Within DFT-HSE06, Hf2NbGe2 in P4/mbm (on the lattice of Ti2NbGe2) is found to have an electronic DOS in a window of about ±0.2 eV centered on the Fermi energy of 0.310 states/eV per atom.
Within DFT-PBEsol, ZrAu3S4 in P-43m is found to have an electronic DOS in a window of about ±0.2 eV centered on the Fermi energy of 0.870 states/eV per atom, a G_VRH of 14.75 GPa, a Hill-averaged Young's modulus of 38.21 GPa, a stiffness matrix element C11 of 70.10 GPa, a stiffness matrix element C12 of 11.54 GPa and a stiffness matrix element C44 of 8.97 GPa.
Within HSE12, InBi in P4/nmm (+2.4% biaxial strain in the (110) plane) (remark: doubtful: the k-mesh, or the interpolation on it, may be too coarse) is found to have an electronic DOS in a window of about ±0.2 eV centered on the Fermi energy of 0.113 states/eV per atom.
Within PBEsol+SOC, W3Si2 in P4/mbm (+2% biaxial strain parallel to (001)) is found to have an electronic DOS in a window of about ±0.2 eV centered on the Fermi energy of 0.552 states/eV per atom.
Within HSE06+D3(BJ), monoclinic NbTe2 in C2/m is found to have an electronic DOS in a window of about ±0.2 eV centered on the Fermi energy of 0.296 states/eV per atom.
Co2Ag3Al2 in C2/m (-1.6% biaxial strain parallel to (001)) was studied in DFT-r2SCAN, where its electronic DOS in a window of about ±0.2 eV centered on the Fermi energy equals 0.542 states/eV per atom, its strain energy Es equals 2.629 meV/atom and its mean biaxial stress (tension positive) equals -1.895 GPa.
Within rev-vdW-DF2, V2MoSe2Te4 in P3m1 is found to have an electronic DOS in a window of about ±0.2 eV centered on the Fermi energy of 0.476 states/eV per atom, a spin polarisation near the Fermi level of 4.85 % and a maximum local spin moment of 0.767 Bohr magnetons.
Within DFT (LDA), Mg3Cu4Sn in I4/mmm is found to have an electronic DOS in a window of about ±0.2 eV centered on the Fermi energy of 0.230 states/eV per atom.
Within DFT (LDA), Pd3In in Pm-3m (ε_[111] = +1.6%, uniaxial) is found to have an electronic DOS in a window of about ±0.2 eV centered on the Fermi energy of 0.855 states/eV per atom and an average vF of 3.408 10⁵ m/s.
Sr2MoAgO6 in C2/m was studied in SCAN, where its electronic DOS in a window of about ±0.2 eV centered on the Fermi energy equals 0.360 states/eV per atom.
Within DFT-r2SCAN, InGeSb in P6_3mc is found to have an electronic DOS in a window of about ±0.2 eV centered on the Fermi energy of 0.393 states/eV per atom.
Within DFT-PBEsol, Sc3Ga in I4/mmm is found to have an electronic DOS in a window of about ±0.2 eV centered on the Fermi energy of 1.215 states/eV per atom, an average vF of 1.812 10⁵ m/s and a relative energy vs. the P63/mmc polymorph of 51.68 meV/atom.
Ti4CrN5 in R-3m was studied in DFT-r2SCAN, where its electronic DOS in a window of about ±0.2 eV centered on the Fermi energy equals 0.365 states/eV per atom, its spin polarisation near the Fermi level equals -12.05 % and its maximum local spin moment equals 2.630 Bohr magnetons.
Within SOGGA, TaCo2Ni in I-4m2 (shear strain of +4.5% between the [100] and [001] directions) is found to have an electronic DOS in a window of about ±0.2 eV centered on the Fermi energy of 0.865 states/eV per atom, an average vF of 2.244 10⁵ m/s, a spin polarisation near the Fermi level of -50.22 % and a maximum local spin moment of 0.957 Bohr magnetons.
Within DFT-r2SCAN, DyCoAl2 in Cmcm is found to have an electronic DOS in a window of about ±0.2 eV centered on the Fermi energy of 0.945 states/eV per atom, a spin polarisation near the Fermi level of -32.91 % and a maximum local spin moment of 4.884 Bohr magnetons.
Within DFT-PBEsol, Co7Al in Fm-3m is found to have an electronic DOS in a window of about ±0.2 eV centered on the Fermi energy of 1.334 states/eV per atom, a spin polarisation near the Fermi level of -63.09 %, a G_VRH of 90.57 GPa, a Hill-averaged Young's modulus of 239.2 GPa, a stiffness matrix element C11 of 285.2 GPa and a stiffness matrix element C12 of 190.8 GPa.
Y4Ni3Pt in P4/mmm was studied in DFT-r2SCAN, where its electronic DOS in a window of about ±0.2 eV centered on the Fermi energy equals 0.619 states/eV per atom.
Within DFT-r2SCAN, V8CrTa in C2/m is found to have an electronic DOS in a window of about ±0.2 eV centered on the Fermi energy of 1.425 states/eV per atom.
Cu4CdSn in C2/m was studied in BEEF-vdW, where its electronic DOS in a window of about ±0.2 eV centered on the Fermi energy equals 0.263 states/eV per atom.
Within DFT-r2SCAN, Sn4Pb in P-3m1 is found to have an electronic DOS in a window of about ±0.2 eV centered on the Fermi energy of 0.502 states/eV per atom.
ScTaMoIr in F-43m was studied in DFT-PBEsol, where its electronic DOS in a window of about ±0.2 eV centered on the Fermi energy equals 0.952 states/eV per atom, its average vF equals 3.322 10⁵ m/s, its G_VRH equals 89.37 GPa, its Hill-averaged Young's modulus equals 235.4 GPa, its stiffness matrix element C11 equals 357.2 GPa and its stiffness matrix element C12 equals 143.7 GPa.
Within DFT-HSE06, La3SnN2 in I4/mmm (at p = 1 GPa) is found to have an electronic DOS in a window of about ±0.2 eV centered on the Fermi energy of 0.341 states/eV per atom.
MgAu5Ag2 in I4/mmm was studied in DFT-PBEsol, where its electronic DOS in a window of about ±0.2 eV centered on the Fermi energy equals 0.285 states/eV per atom.
Within SOGGA11, Ni4CuSn2Sb in I4/mmm is found to have an electronic DOS in a window of about ±0.2 eV centered on the Fermi energy of 0.737 states/eV per atom.